Simulation summary

At the r²SCAN+rVV10 on rescaled r²SCAN geometries level, interstitial O in Mo2C (Pbcn) (under 1 bar each of H2O and H2, if no compound forms) (remark: not checked against measurements; the lowest interstitial has a host atom off its site, which may take a high barrier to reach; in the undisturbed crystal it would dissolve less, bind to vacancies more strongly and perhaps move faster) shows a log₁₀ ceq (dissolved O atoms per host atom, T = 100 °C) of -26.4, a log₁₀ ceq (dissolved O atoms per host atom, T = 400 °C) of -15.7 and a log₁₀ ceq (dissolved O atoms per host atom, T = 800 °C) of -10.5.